Computed values

Task: estimate the DFT-LDA result for an InAg$_{2}$Mg$_{8}$(0 1 0) slab (#44) (thickness t = 14.2 Å) (remark: doubtful: it includes the strain energy of another functional's geometry).
Answer: surface energy 0.97 J/m2

Task: estimate the rVV10 result for a sheet of SnTiHf$_{2}$S$_{8}$ (#12) (2-layer stack).
Answer: electron affinity 5.95 eV

Q: What does r²SCAN+SOC give for the (110) surface of LaY4Au5 (P4/mmm) (10.0 Å film) (remark: doubtful)?
A: The density of states within about 0.2 eV of the Fermi level is 0.799 states/eV per atom.

Task: estimate the HSE06 hybrid DFT result for Mg7CdRh4 (C2/m) (close pair).
Answer: density of states within about 0.4 eV of the Fermi level 0.275 states/eV per atom

Q: What does r2SCAN meta-GGA give for a CdRb$_{2}$O$_{2}$(0 0 1) slab (#60) (thickness t = 9.4 Å)?
A: The surface energy is 0.43 J/m2.

Q: What does r2SCAN meta-GGA give for an InNi$_{3}$(10-10) slab (#194) (thickness t = 9.1 Å) (remark: doubtful)?
A: The work function is 4.43 eV.

Task: estimate the r²SCAN+D3(BJ)+SOC result for HgB2C8N8 (P-3m1).
Answer: volume 16.4 Å³/atom

Q: What does r²SCAN+D4 give for AgCu (P4/mmm)?
A: The computed band gap is 0.00 eV.

Q: What does BEEF-vdW give for a (110) film of BiAgMg (around 12 Å in thickness)?
A: The work function is 4.25 eV.

Task: estimate the LDA+SOC result for HfCo2Ni2Ga3 (P-4m2).
Answer: density of states within about 0.4 eV of the Fermi level 0.707 states/eV per atom

Task: estimate the r²SCAN+D3(BJ)-ATM result for Al$_{6}$P$_{5}$As (#21).
Answer: computed widest gap near the Fermi level 1.789 eV and computed gap between filled and empty levels 1.789 eV

Q: What does HSE06 hybrid DFT give for an Al$_{2}$AgSrSi(0 1 0) slab (#44) (thickness t = 8.8 Å)?
A: The density of states within about 0.2 eV of the Fermi level is 0.263 states/eV per atom.

Task: estimate the r2SCAN meta-GGA result for Ni$_{2}$HfSi$_{2}$ (#139).
Answer: lattice constant a 3.722 Å, lattice constant c 9.611 Å, density 8.783 g/cm³, mean distance to the nearest neighbour 2.370 Å and shortest distance between two atoms 2.244 Å

Q: What does r²SCAN+D3(BJ) give for a sheet of GeAs$_{2}$ (#55) (2-layer stack)?
A: The electron effective mass is 0.19 m_e.

Task: estimate the vdW-DF-cx result for a neutral In-on-Ir antisite ($\mathrm{In_{Ir}}$) in InIrMg$_{2}$O$_{6}$ (#146) (vs. pure elements, 40 atoms/cell) (remark: not the ground state; doubtful: it includes the strain energy of another functional's geometry).
Answer: formation energy -1.53 eV

Task: estimate the r2SCAN meta-GGA result for Nb substituting for W (next to 9 Al and 3 Cu) in W2AgCuAl8 (P312) (1 in 6).
Answer: lattice constant a 4.957 Å, lattice constant c 8.617 Å, mean distance from the doped site to its 12 nearest neighbours 2.810 Å and change in volume per atom 0.728 %

Task: estimate the r2SCAN meta-GGA result for a neutral Fr-site vacancy ($\mathrm{V_{Fr}}$) in InLiFr$_{2}$Cl$_{6}$ (#225) (30 atoms per supercell).
Answer: mean outward shift of the defect site's first shell of neighbours 0.009 Å and largest shift of a host atom 0.182 Å

Q: What does AM05 give for Si substituting for C in Ta3CN2 (P-6m2) (25% Si)?
A: The density of states within about 0.4 eV of the Fermi level is 0.329 states/eV per atom.

Q: What does EAM (force field) give for Al$_{4}$Ta$_{2}$Zr (#139)?
A: The volume is 18.3 Å³/atom.

Q: What does r2SCAN meta-GGA give for the (110) surface of TiTaMo2 (P4mm) (11.1 Å film)?
A: The surface energy is 2.56 J/m2.

Task: estimate the DFT-LDA result for a neutral Cu-on-Ag antisite ($\mathrm{Cu_{Ag}}$) (site 1 of 3) in Cu$_{2}$Ag (#8) (36 atoms per supercell).
Answer: density of states within about 0.4 eV of the Fermi level 0.300 states/eV per atom

Task: estimate the DFT (PBEsol) result for a neutral N-on-Ga antisite ($\mathrm{N_{Ga}}$) in GaSc$_{3}$N (#221) (35 atoms per supercell).
Answer: density of states within about 0.4 eV of the Fermi level 0.559 states/eV per atom

Q: What does DFT (PBEsol) give for CaLiNaBr$_{4}$ (#8) (remark: doubtful)?
A: The volume is 28.1 Å³/atom.

Q: What does SevenNet-l3i5 (machine-learned potential) give for W2MoSiC4 (P3m1)?
A: The volume is 12.1 Å³/atom.